Within hybrid DFT (HSE06), zinc-blende TiC (remark: doubtful: it includes the strain energy of another functional's geometry) is found to have an energy difference ΔE vs. the rock salt (B1) structure of 715.9 meV atom⁻¹. Within DFT (PBEsol), B2 LiCl is found to have an energy difference ΔE vs. the rock salt (B1) structure of 269.1 meV atom⁻¹. BiTe (space group P63/mmc, #194) was studied in HSE12 (remark: doubtful: it includes the strain energy of another functional's geometry), where its energy difference ΔE vs. the rock salt (B1) structure equals 210.2 meV atom⁻¹. Within r²SCAN+rVV10, orthorhombic GeS (space group Pnma, #62) is found to have an energy difference ΔE vs. the rock salt (B1) structure of -99.17 meV atom⁻¹. zinc-blende ZnSe (space group F-43m) (started as R3m) was studied in rSCAN (remark: doubtful: it includes the strain energy of another functional's geometry), where its energy difference ΔE vs. the rock salt (B1) structure equals -334.6 meV atom⁻¹. Within hybrid DFT (HSE06), NpN (space group P63/mmc, #194) (remark: doubtful) is found to have an energy difference ΔE vs. the rock salt (B1) structure of 359.6 meV atom⁻¹. KAt (space group P63/mmc) was studied in WC (remark: doubtful: it includes the strain energy of another functional's geometry), where its energy difference ΔE vs. the rock salt (B1) structure equals 48.30 meV atom⁻¹. NpP (space group P63/mmc, #194) was studied in DFT (PBEsol), where its energy difference ΔE vs. the rock salt (B1) structure equals 175.2 meV atom⁻¹, its Hill-averaged Poisson ratio equals 0.296, its longitudinal acoustic velocity (polycrystalline average) equals 3.684 km s⁻¹, its isotropic aggregate VS equals 1.982 km s⁻¹ and its θD from the mean sound velocity equals 237.8 K. Within optB88-vdW, wurtzite HgSe (space group P63mc, #186) is found to have an energy difference ΔE vs. the rock salt (B1) structure of -60.93 meV atom⁻¹.